{"compound": "Ba3HfTi2O9", "space_group": "Amm2", "system": "(010) biaxial strain, ε = -0.75%", "method": "r2SCAN", "average electron effective mass [mₑ]": 2.40}
{"compound": "C4H4N8O2", "space_group": "P21/c", "system": "ε_[001] = -2.4%, uniaxial", "method": "rVV10", "average electron effective mass [mₑ]": 4.17}
{"compound": "RbKTiCl6", "space_group": "I-4", "method": "HSE06", "remark": "doubtful", "average electron effective mass [mₑ]": 2.60}
{"compound": "CsKTeSe", "space_group": "P3m1", "method": "HSE06", "average electron effective mass [mₑ]": 0.36}
{"compound": "WMo2Se4Te2", "space_group": "P3m1", "system": "ε_[11-20] = +2.4%, uniaxial", "method": "r²SCAN+D3(BJ)", "average electron effective mass [mₑ]": 0.65}
{"compound": "Sc2Ge2O7", "space_group": "C2/m", "system": "cell parameters taken from Sc2Si2O7", "method": "LAK", "average electron effective mass [mₑ]": 0.55}
{"compound": "BAl4P4As", "space_group": "I-4", "method": "TASK", "average electron effective mass [mₑ]": 0.32}
{"compound": "Mg2GeSiN4", "space_group": "I-42m", "method": "LDA", "average electron effective mass [mₑ]": 0.30}
{"compound": "Ar", "space_group": "Fm-3m", "system": "4.5 GPa", "method": "HSE06+D3", "average electron effective mass [mₑ]": 0.48, "experiment": "Ar (solid, Fm-3m) at ambient pressure: electron mass 0.5 m_e (from Wannier series of Xe impurity, impurity exciton spectra)"}
{"compound": "OsO2F4", "space_group": "P61", "method": "rVV10", "average electron effective mass [mₑ]": 3.47}
{"compound": "CaP2O4", "space_group": "I4/mmm", "method": "PBEsol", "average electron effective mass [mₑ]": 0.28}
{"compound": "Y3Lu3Ta2O14", "space_group": "C2", "method": "r²SCAN+rVV10", "average electron effective mass [mₑ]": 1.21}